InAl2P2As (P3m1) (+4.5% biaxial strain in the (10-10) plane) was studied in DFT (r2SCAN), where its mean atomic volume equals 24 A^3/atom.
tetragonal Ba2SSe (P4/mmm) was studied in DFT (LDA), where its mean atomic volume equals 33 A^3/atom.
rhombohedral InAlS3 (R3c) was studied in DFT (r2SCAN), where its mean atomic volume equals 19 A^3/atom.
orthorhombic NaTlInNbTe4 (I222) was studied in PET-OMat-S (machine-learned potential), where its mean atomic volume equals 35 A^3/atom.